Relaxed structures from a DFT study of these cases:
- a Si vacancy with added H near the interface of Si3N4 on Si(001)
- a Si vacancy near the interface of Si3N4 on Si(001)

They can include metastable forms and reference structures, such as a clean host or a free molecule. Learned potentials proposed many of the starting structures, and made any amorphous part.

A periodic cell (H19N72Si162, charge -3), relaxed in r2SCAN:
253
Lattice="11.5491 0 0 0 11.5491 0 0.5542 0.4135 28.1478" pbc="T T T"
N 6.86 3.542 0.02
Si 6.56 8.955 0.035
N 11.396 5.036 0.094
N 6.551 10.642 0.112
H 0.133 5.983 0.313
N 4.038 3.932 0.461
N 4.154 0.224 0.564
Si 9.711 0.463 0.794
Si 9.914 4.574 0.983
Si 9.717 8.476 0.963
Si 2.479 3.461 1.147
Si 5.641 3.802 1.212
Si 2.545 11.518 1.232
Si 2.822 7.726 1.325
Si 5.643 11.416 1.407
Si 5.214 7.834 1.539
Si 9.967 2.376 2.214
Si 2.131 5.666 2.348
Si 9.773 6.404 2.377
Si 5.89 5.809 2.508
Si 9.638 10.211 2.478
Si 5.992 1.919 2.573
Si 2.166 9.637 2.57
Si 2.266 1.802 2.699
Si 5.72 9.678 2.921
Si 8.038 2.16 3.719
Si 0.188 6.051 3.705
Si 0.201 2.142 3.784
Si 7.879 6.047 3.77
Si 0.105 9.877 3.768
Si 3.972 5.771 3.89
Si 7.831 9.845 3.945
Si 4.143 1.929 4.051
Si 3.845 9.728 4.214
Si 0.195 4.1 5.11
Si 7.942 4.073 5.116
Si 0.173 0.218 5.197
Si 7.902 0.265 5.222
Si 0.18 7.92 5.15
Si 7.86 7.885 5.241
Si 4.053 3.922 5.306
Si 3.955 7.698 5.325
Si 4.011 0.116 5.487
Si 9.845 4.044 6.517
Si 9.818 0.17 6.6
Si 2.071 4.017 6.574
Si 6.033 4.022 6.562
Si 2.031 7.833 6.627
Si 5.939 7.832 6.604
Si 9.818 7.852 6.555
Si 2.023 0.186 6.692
Si 6.019 0.179 6.68
Si 9.832 2.137 7.919
Si 9.832 5.936 7.93
Si 2.058 2.135 7.993
Si 5.992 2.135 7.984
Si 2.069 5.917 7.971
Si 5.983 5.921 7.96
Si 2.081 9.756 7.986
Si 5.98 9.752 7.976
Si 9.816 9.761 7.955
Si 4.028 2.134 9.306
Si 7.93 2.132 9.32
Si 4.028 5.937 9.296
Si 7.909 5.932 9.299
Si 11.721 5.919 9.346
Si 7.894 9.734 9.343
Si 4.033 9.762 9.319
Si 11.705 2.128 9.358
Si 11.725 9.734 9.36
Si 4.034 0.169 10.616
Si 7.911 0.171 10.624
Si 11.735 0.158 10.647
Si 4.023 4.049 10.694
Si 11.733 4.043 10.748
Si 7.901 4.052 10.703
Si 4.035 7.827 10.707
Si 7.896 7.801 10.718
Si 11.739 7.806 10.756
Si 5.97 0.201 11.944
Si 2.121 0.187 11.985
Si 5.946 4.049 12.048
Si 9.819 11.655 11.995
Si 9.808 4.049 12.086
Si 2.13 4.054 12.103
Si 2.137 7.822 12.126
Si 5.959 7.789 12.08
Si 9.805 7.788 12.115
Si 9.837 2.049 13.288
Si 5.892 2.104 13.346
Si 6.026 9.816 13.258
Si 2.161 2.087 13.377
Si 9.848 9.746 13.401
Si 2.119 9.834 13.352
Si 2.157 5.915 13.594
Si 5.902 5.883 13.554
Si 9.808 5.905 13.574
Si 7.876 1.984 14.549
Si 11.749 1.996 14.633
Si 4.119 10.004 14.562
Si 7.893 9.735 14.697
Si 4.038 2.111 14.823
Si 11.765 9.837 14.761
Si 7.828 5.819 14.926
Si 11.759 5.922 14.957
Si 4.049 5.871 15.107
Si 4.151 8.169 15.936
Si 7.896 11.705 15.98
Si 7.874 3.713 16.092
Si 11.714 3.819 16.081
Si 3.954 11.737 16.123
Si 11.838 11.769 16.123
Si 7.789 7.847 16.153
Si 11.863 7.964 16.215
Si 3.949 3.754 16.577
H 9.641 9.788 17.116
Si 9.782 0.68 17.27
Si 9.815 3.145 17.285
Si 9.77 8.299 17.294
Si 5.997 11.672 17.348
Si 2.394 8.575 17.372
Si 5.907 8.5 17.457
Si 6.141 3.195 17.627
H 2.284 10.916 17.741
Si 1.719 3.283 17.771
N 6.082 10.103 18.163
N 2.217 10.056 18.292
N 6.255 1.528 18.449
N 1.405 1.796 18.499
N 2.756 7.355 18.562
N 5.653 7.346 18.746
H 6.358 6.613 18.772
H 6.846 10.08 18.849
N 9.799 3.999 18.884
N 6.634 4.318 18.941
N 1.294 4.612 18.948
H 11.561 7.205 18.945
Si 4.172 6.805 19.408
N 11.156 9.918 19.445
Si 9.963 11.197 19.411
N 4.004 5.08 19.465
Si 1.346 7.314 19.561
Si 9.854 8.743 19.596
Si 8.218 4.061 19.658
Si 11.327 4.263 19.773
Si 1.289 10.156 19.755
Si 0.763 1.428 20.005
N 8.767 10.097 20.109
Si 6.402 1.678 20.195
Si 5.36 4.286 20.184
N 10.665 0.868 20.334
Si 2.436 4.891 20.27
H 10.032 1.641 20.51
N 7.804 2.623 20.624
N 1.621 8.732 20.566
N 5.092 2.694 20.699
N 0.487 2.97 20.717
N 1.615 11.558 20.765
N 1.742 6.337 20.864
H 3.991 10.228 20.87
N 9.305 7.783 20.979
H 6.143 8.684 21.008
N 8.367 5.062 21.075
N 4.162 7.167 21.192
N 10.926 5.105 21.288
N 5.987 0.564 21.508
Si 2.584 7.732 21.529
H 6.498 5.781 21.599
Si 8.359 9.238 21.569
N 5.772 5.079 21.677
Si 9.571 6.167 21.663
N 6.629 9.229 21.72
N 3.074 4.372 21.827
N 3.983 10.393 21.88
Si 8.27 3.608 21.989
Si 4.871 1.795 22.147
Si 11.229 3.534 22.07
Si 4.272 5.693 22.203
Si 2.635 11.48 22.186
Si 5.696 10.575 22.273
N 3.161 1.576 22.382
N 9.762 2.818 22.399
H 11.596 8.7 22.392
Si 2.482 3.107 22.836
H 11.011 11.622 22.787
N 11.312 7.993 23.061
N 2.42 8.08 23.123
N 0.799 3.066 23.247
N 8.96 9.56 23.219
N 9.262 6.442 23.406
N 7.961 3.828 23.715
N 5.434 2.038 23.812
Si 9.811 8.104 23.808
N 2.091 10.846 23.794
N 10.886 11.551 23.799
N 8.214 0.958 23.854
Si 9.082 2.438 23.905
N 4.207 5.945 23.917
Si 1.107 7.442 23.931
N 6.049 10.825 23.992
N 1.346 5.799 24.11
H 4.432 7.933 24.229
Si 9.226 11.095 24.161
Si 2.666 9.261 24.306
Si 6.579 0.885 24.43
N 3.069 3.528 24.38
H 0.578 5.285 24.529
Si 8.376 5.348 24.466
Si 2.816 5.202 24.743
N 4.299 8.826 24.695
Si 0.796 11.545 24.756
Si 11.961 2.745 24.854
N 7.024 6.313 24.885
Si 5.481 5.642 25.014
N 10.251 2.521 25.084
Si 4.458 2.799 25.06
N 1.409 8.441 25.331
Si 5.556 9.776 25.275
N 1.281 1.489 25.537
N 10.094 8.403 25.542
N 5.233 4.139 25.79
N 8.807 10.844 25.843
N 11.928 4.082 25.924
N 9.106 4.913 26.003
N 11.88 10.721 26.133
N 6.573 1.011 26.179
Si 11.66 9.043 26.25
N 3.921 1.732 26.309
Si 10.283 3.739 26.251
N 6.98 8.846 26.273
Si 8.818 9.231 26.34
Si 6.755 7.084 26.44
N 2.807 5.336 26.489
N 4.748 10.582 26.514
N 5.182 6.52 26.573
Si 2.302 1.719 26.934
Si 5.035 0.636 26.993
H 4.033 10.041 26.982
Si 8 11.941 27.02
Si 4.435 5.061 27.069
Si 1.41 4.576 27.166
H 10.207 3.274 27.633
Si 8.58 5.102 27.676
N 7.778 6.596 27.686
Si 11.993 11.081 27.812
N 9.031 1.328 27.893
N 2.056 3.18 27.937
H 2.989 8.321 28.043
N 11.601 9.253 28.017
N 2.037 11.882 27.985
H 7.757 2.989 28.112
H 8.373 7.326 28.067
N 8.843 9.009 28.052

A periodic cell (H19N72Si162, charge -3), relaxed in r2SCAN:
253
Lattice="11.5491 0 0 0 11.5491 0 0.5542 0.4135 28.1478" pbc="T T T"
N 6.859 3.54 0.018
Si 6.563 8.954 0.035
N 11.395 5.033 0.085
N 6.554 10.641 0.112
H 0.133 5.979 0.305
N 4.038 3.93 0.46
N 4.156 0.225 0.563
Si 9.712 0.462 0.795
Si 9.917 4.569 0.979
Si 9.718 8.475 0.964
Si 2.478 3.461 1.145
Si 5.641 3.802 1.212
Si 2.546 11.52 1.23
Si 2.821 7.727 1.324
Si 5.644 11.416 1.407
Si 5.213 7.834 1.537
Si 9.968 2.375 2.215
Si 2.13 5.667 2.346
Si 9.773 6.401 2.374
Si 5.889 5.809 2.507
Si 9.636 10.211 2.479
Si 5.992 1.92 2.574
Si 2.164 9.639 2.568
Si 2.265 1.804 2.698
Si 5.719 9.678 2.921
Si 8.037 2.163 3.72
Si 0.186 6.053 3.704
Si 0.2 2.144 3.786
Si 7.878 6.049 3.769
Si 0.104 9.879 3.768
Si 3.97 5.773 3.889
Si 7.828 9.847 3.945
Si 4.142 1.933 4.051
Si 3.842 9.731 4.212
Si 0.192 4.103 5.112
Si 7.939 4.076 5.118
Si 0.178 7.923 5.15
Si 0.171 0.22 5.197
Si 7.9 0.267 5.223
Si 7.857 7.887 5.241
Si 4.051 3.926 5.308
Si 3.952 7.701 5.323
Si 4.008 0.119 5.487
Si 9.841 4.05 6.52
Si 9.815 0.174 6.601
Si 2.067 4.021 6.575
Si 6.03 4.028 6.565
Si 2.028 7.837 6.626
Si 5.934 7.838 6.602
Si 9.815 7.857 6.555
Si 2.02 0.189 6.693
Si 6.015 0.182 6.68
Si 9.828 2.141 7.92
Si 9.826 5.944 7.934
Si 2.054 2.139 7.994
Si 5.987 2.138 7.984
Si 2.065 5.922 7.973
Si 5.977 5.929 7.961
Si 2.078 9.759 7.986
Si 5.977 9.755 7.977
Si 9.812 9.766 7.957
Si 4.023 2.137 9.307
Si 7.923 2.137 9.319
Si 4.024 5.942 9.298
Si 7.902 5.946 9.303
Si 11.718 5.924 9.348
Si 7.89 9.74 9.346
Si 4.029 9.765 9.321
Si 11.701 2.132 9.359
Si 11.722 9.738 9.361
Si 4.028 0.172 10.619
Si 7.905 0.178 10.626
Si 11.732 0.162 10.648
Si 11.729 4.047 10.749
Si 4.017 4.053 10.694
Si 7.891 4.062 10.697
Si 4.03 7.832 10.711
Si 7.889 7.813 10.731
Si 11.735 7.812 10.759
Si 5.964 0.209 11.948
Si 2.116 0.187 11.989
Si 5.94 4.061 12.049
Si 9.814 11.661 11.994
Si 2.125 4.053 12.107
Si 9.796 4.058 12.076
Si 2.131 7.824 12.13
Si 5.947 7.808 12.093
Si 9.804 7.796 12.122
Si 5.888 2.117 13.343
Si 9.83 2.061 13.276
Si 6.002 9.836 13.28
Si 2.158 2.087 13.382
Si 2.112 9.835 13.361
Si 9.841 9.758 13.408
Si 2.147 5.915 13.596
Si 5.898 5.894 13.557
Si 9.802 5.905 13.572
Si 7.874 1.986 14.541
Si 11.738 1.975 14.625
Si 4.094 10.02 14.597
Si 7.883 9.738 14.701
Si 4.039 2.095 14.827
Si 11.758 9.803 14.769
Si 7.825 5.83 14.928
Si 11.749 5.918 14.961
Si 4.044 5.905 15.103
Si 4.123 8.185 15.966
Si 7.872 11.709 15.976
Si 7.876 3.716 16.083
Si 11.71 3.799 16.074
Si 11.822 11.739 16.104
Si 0.328 7.943 16.235
Si 7.785 7.855 16.162
Si 3.897 11.749 16.18
Si 3.987 3.785 16.539
H 9.652 9.779 17.119
Si 9.77 0.658 17.263
Si 9.812 3.133 17.282
Si 9.775 8.288 17.296
Si 2.383 8.667 17.416
Si 5.973 11.678 17.351
Si 5.902 8.508 17.459
Si 6.15 3.199 17.629
Si 1.794 3.401 17.727
H 2.018 1.066 18.078
N 2.115 10.111 18.219
N 6.084 10.112 18.164
N 6.252 1.536 18.447
N 1.617 1.856 18.589
N 2.782 7.374 18.561
H 6.389 6.647 18.807
N 5.667 7.36 18.758
H 6.856 10.092 18.84
N 9.8 4.003 18.877
N 6.638 4.322 18.941
N 1.304 4.607 18.945
H 11.589 7.23 18.951
Si 4.181 6.818 19.407
Si 9.965 11.173 19.403
N 4.011 5.085 19.462
N 11.147 9.903 19.49
Si 1.376 7.371 19.56
Si 9.853 8.733 19.601
Si 8.219 4.064 19.656
Si 1.313 10.142 19.685
Si 11.323 4.283 19.76
Si 0.789 1.409 20.069
N 8.756 10.094 20.111
Si 6.405 1.679 20.193
Si 5.364 4.289 20.184
N 10.68 0.889 20.266
Si 2.447 4.916 20.271
H 10.05 1.674 20.384
N 7.812 2.62 20.616
N 1.636 8.761 20.601
N 5.098 2.697 20.701
N 0.491 2.973 20.682
N 1.62 11.552 20.76
N 1.743 6.355 20.851
H 3.99 10.209 20.873
N 9.3 7.778 20.985
H 6.145 8.685 21.006
N 8.375 5.057 21.074
N 4.17 7.167 21.199
N 10.933 5.103 21.279
N 5.992 0.563 21.505
Si 2.593 7.74 21.537
H 6.502 5.784 21.6
Si 8.357 9.234 21.57
N 5.779 5.079 21.677
Si 9.573 6.166 21.665
N 6.628 9.223 21.725
N 3.075 4.379 21.824
N 3.989 10.39 21.88
Si 8.278 3.601 21.983
Si 4.877 1.792 22.145
Si 11.234 3.527 22.051
Si 4.28 5.698 22.205
Si 2.64 11.471 22.184
Si 5.7 10.573 22.272
N 3.165 1.573 22.375
N 9.772 2.809 22.387
H 11.607 8.674 22.366
Si 2.493 3.107 22.831
H 11.025 11.576 22.786
N 11.321 7.992 23.062
N 2.435 8.066 23.137
N 0.807 3.057 23.225
N 8.962 9.555 23.22
N 9.271 6.436 23.408
N 7.973 3.821 23.708
N 5.437 2.035 23.81
Si 9.819 8.102 23.806
N 2.095 10.839 23.792
N 10.891 11.541 23.798
N 8.219 0.954 23.851
Si 9.093 2.431 23.897
N 4.215 5.941 23.919
Si 1.112 7.438 23.934
N 6.053 10.824 23.992
N 1.349 5.794 24.108
H 4.438 7.93 24.235
Si 9.229 11.089 24.16
Si 2.672 9.255 24.311
Si 6.584 0.884 24.429
N 3.073 3.526 24.377
H 0.583 5.28 24.528
Si 8.384 5.34 24.465
Si 2.82 5.201 24.741
N 4.306 8.823 24.701
Si 11.972 2.743 24.839
Si 0.801 11.539 24.755
N 7.032 6.305 24.884
Si 5.488 5.636 25.015
N 10.262 2.515 25.073
Si 4.461 2.795 25.058
N 1.412 8.437 25.335
Si 5.563 9.775 25.275
N 1.288 1.486 25.527
N 10.098 8.401 25.541
N 5.237 4.134 25.79
N 8.809 10.841 25.842
N 11.937 4.078 25.911
N 9.111 4.901 26.002
N 11.883 10.72 26.134
N 6.577 1.01 26.178
Si 10.293 3.73 26.246
N 3.924 1.729 26.306
N 6.984 8.842 26.272
Si 11.663 9.041 26.251
Si 8.821 9.228 26.34
Si 6.762 7.08 26.438
N 2.811 5.334 26.486
N 4.755 10.581 26.514
N 5.19 6.515 26.572
Si 2.305 1.717 26.929
Si 5.038 0.636 26.992
H 4.042 10.039 26.983
Si 8.003 11.94 27.02
Si 4.439 5.058 27.068
Si 1.413 4.573 27.159
H 10.228 3.266 27.629
Si 8.584 5.095 27.674
N 7.788 6.592 27.681
Si 11.995 11.081 27.814
N 9.035 1.328 27.89
N 2.057 3.179 27.932
H 2.989 8.323 28.041
N 11.602 9.253 28.018
N 2.039 11.882 27.982
H 7.753 2.986 28.109
H 8.382 7.322 28.064
N 8.845 9.008 28.051

A periodic cell (H19N72Si162, charge -3), relaxed in r2SCAN:
253
Lattice="11.5491 0 0 0 11.5491 0 0.5542 0.4135 28.1478" pbc="T T T"
N 6.875 3.54 0.027
Si 6.57 8.953 0.023
N 11.412 5.033 0.105
N 6.567 10.64 0.117
H 0.128 5.993 0.292
N 4.047 3.93 0.464
N 4.166 0.229 0.568
Si 9.723 0.464 0.787
Si 9.924 4.573 0.98
Si 9.726 8.48 0.956
Si 2.49 3.456 1.143
Si 5.651 3.8 1.211
Si 2.558 11.517 1.228
Si 2.83 7.721 1.322
Si 5.655 11.415 1.404
Si 5.226 7.836 1.536
Si 9.975 2.373 2.212
Si 2.138 5.662 2.345
Si 9.781 6.402 2.377
Si 5.896 5.809 2.506
Si 9.646 10.209 2.477
Si 6.003 1.916 2.572
Si 2.178 9.634 2.568
Si 2.277 1.799 2.699
Si 5.728 9.678 2.922
Si 8.047 2.158 3.723
Si 0.196 6.053 3.704
Si 0.211 2.142 3.782
Si 7.885 6.048 3.772
Si 0.114 9.877 3.763
Si 3.978 5.768 3.889
Si 7.838 9.845 3.946
Si 4.154 1.925 4.05
Si 3.853 9.727 4.215
Si 0.199 4.098 5.109
Si 7.944 4.073 5.118
Si 0.185 7.924 5.145
Si 0.178 0.217 5.193
Si 7.906 0.263 5.225
Si 7.865 7.884 5.242
Si 4.059 3.921 5.301
Si 3.962 7.696 5.322
Si 4.015 0.115 5.488
Si 9.849 4.046 6.515
Si 9.824 0.169 6.6
Si 2.076 4.02 6.57
Si 6.032 4.022 6.562
Si 2.036 7.838 6.622
Si 5.944 7.832 6.603
Si 9.825 7.853 6.552
Si 2.026 0.191 6.691
Si 6.021 0.176 6.681
Si 9.83 2.137 7.918
Si 9.839 5.936 7.93
Si 2.055 2.139 7.993
Si 5.988 2.133 7.981
Si 2.073 5.922 7.969
Si 5.984 5.921 7.96
Si 2.082 9.759 7.985
Si 5.98 9.75 7.978
Si 9.819 9.759 7.956
Si 4.024 2.137 9.307
Si 7.922 2.131 9.314
Si 4.03 5.942 9.297
Si 7.915 5.932 9.297
Si 7.893 9.731 9.341
Si 4.033 9.765 9.321
Si 11.702 2.131 9.358
Si 11.729 5.918 9.35
Si 11.728 9.733 9.362
Si 4.03 0.171 10.62
Si 7.897 0.171 10.615
Si 11.732 0.159 10.646
Si 4.022 4.054 10.692
Si 7.893 4.052 10.697
Si 4.036 7.832 10.709
Si 7.887 7.799 10.72
Si 11.739 4.039 10.754
Si 11.746 7.806 10.761
Si 2.116 0.184 11.989
Si 5.965 0.204 11.952
Si 5.944 4.055 12.047
Si 9.805 11.656 11.98
Si 2.138 4.046 12.115
Si 9.799 4.05 12.076
Si 2.144 7.823 12.137
Si 5.955 7.801 12.092
Si 9.797 7.778 12.1
Si 5.869 2.11 13.347
Si 9.806 2.052 13.273
Si 5.996 9.828 13.282
Si 2.175 2.077 13.393
Si 9.815 9.739 13.371
Si 2.119 9.837 13.369
Si 2.159 5.91 13.602
Si 5.893 5.886 13.553
Si 9.795 5.901 13.563
Si 7.858 1.992 14.548
Si 11.726 2.027 14.593
Si 4.102 10.025 14.614
Si 7.881 9.734 14.698
Si 11.728 9.767 14.727
Si 4.045 2.066 14.864
Si 7.82 5.825 14.921
Si 11.742 5.923 14.94
Si 4.052 5.871 15.116
Si 4.141 8.162 15.949
Si 7.902 11.709 15.976
Si 11.688 11.731 16.016
Si 7.87 3.721 16.092
Si 11.711 3.825 16.07
Si 7.797 7.846 16.158
Si 0.335 7.934 16.224
Si 3.942 11.728 16.23
Si 3.947 3.747 16.583
H 1.467 11.757 16.669
H 9.655 9.773 17.097
Si 9.764 0.689 17.303
Si 9.817 3.155 17.288
Si 9.787 8.287 17.293
Si 2.414 8.63 17.408
Si 6.017 11.67 17.353
Si 5.912 8.496 17.454
Si 6.143 3.192 17.634
Si 1.714 3.311 17.774
N 2.164 10.056 18.208
N 6.119 10.097 18.155
N 6.283 1.528 18.453
N 1.353 1.846 18.485
N 2.787 7.342 18.553
N 5.671 7.343 18.744
H 6.387 6.623 18.787
H 6.894 10.066 18.828
N 9.805 4.002 18.886
N 6.641 4.316 18.945
N 1.294 4.637 18.946
H 11.593 7.256 18.953
Si 4.186 6.805 19.404
Si 9.986 11.19 19.443
N 4.014 5.078 19.471
N 11.168 9.922 19.466
Si 1.384 7.376 19.561
Si 9.88 8.745 19.597
Si 8.224 4.064 19.662
Si 1.35 10.164 19.655
Si 11.34 4.267 19.775
Si 0.773 1.433 19.997
N 8.773 10.096 20.11
Si 6.415 1.679 20.2
Si 5.364 4.284 20.189
N 10.671 0.878 20.349
Si 2.435 4.921 20.266
H 10.036 1.651 20.512
N 7.814 2.627 20.632
N 1.649 8.776 20.591
N 5.1 2.69 20.7
N 0.498 2.977 20.723
N 1.641 11.573 20.725
N 1.749 6.368 20.86
H 3.993 10.2 20.875
N 9.318 7.786 20.984
H 6.147 8.674 21.02
N 8.374 5.067 21.078
N 4.181 7.17 21.196
N 10.934 5.111 21.291
N 6 0.565 21.514
Si 2.603 7.755 21.528
H 6.501 5.778 21.603
Si 8.366 9.237 21.565
N 5.779 5.072 21.685
Si 9.581 6.17 21.661
N 6.637 9.227 21.725
N 3.07 4.386 21.828
N 3.991 10.394 21.88
Si 8.277 3.614 21.993
Si 4.875 1.791 22.146
Si 11.238 3.539 22.07
Si 4.277 5.699 22.2
Si 2.633 11.482 22.154
H 11.615 8.66 22.342
Si 5.701 10.574 22.269
N 3.167 1.577 22.385
N 9.769 2.827 22.406
Si 2.487 3.11 22.828
H 11.02 11.621 22.784
N 11.332 8.007 23.066
N 2.446 8.072 23.133
N 8.967 9.563 23.221
N 0.806 3.071 23.252
N 9.272 6.447 23.407
N 7.969 3.833 23.722
N 5.441 2.038 23.814
Si 9.827 8.11 23.798
N 2.096 10.847 23.784
N 10.893 11.559 23.798
N 8.222 0.961 23.859
Si 9.09 2.442 23.908
N 4.218 5.946 23.921
Si 1.123 7.445 23.928
N 6.058 10.826 23.994
N 1.354 5.802 24.117
H 4.437 7.936 24.241
Si 9.236 11.098 24.156
Si 2.676 9.268 24.299
Si 6.587 0.887 24.427
N 3.077 3.529 24.378
H 0.581 5.286 24.519
Si 8.388 5.354 24.465
Si 2.825 5.202 24.74
N 4.306 8.828 24.708
Si 0.806 11.544 24.747
Si 11.968 2.745 24.855
N 7.035 6.315 24.891
Si 5.491 5.641 25.013
N 10.257 2.52 25.091
Si 4.465 2.8 25.055
N 1.423 8.442 25.333
Si 5.563 9.781 25.274
N 1.287 1.488 25.541
N 10.106 8.403 25.54
N 5.244 4.137 25.792
N 8.819 10.845 25.845
N 11.937 4.08 25.93
N 9.118 4.92 26.007
N 11.889 10.723 26.129
N 6.583 1.011 26.182
Si 11.672 9.043 26.241
N 3.929 1.735 26.312
Si 10.292 3.741 26.252
N 6.991 8.846 26.282
Si 8.832 9.231 26.336
Si 6.764 7.081 26.442
N 2.817 5.331 26.492
N 4.766 10.583 26.525
N 5.192 6.518 26.58
Si 2.31 1.718 26.93
Si 5.045 0.641 26.991
H 4.03 10.051 26.968
Si 8.009 11.941 27.017
Si 4.446 5.058 27.067
Si 1.421 4.575 27.165
H 10.211 3.28 27.636
Si 8.59 5.103 27.675
N 7.784 6.595 27.696
Si 12.004 11.081 27.804
N 9.036 1.328 27.9
N 2.062 3.178 27.943
H 2.997 8.313 28.041
N 11.612 9.256 28.016
N 2.047 11.881 27.987
H 7.77 2.986 28.114
H 8.388 7.326 28.062
N 8.855 9.007 28.051
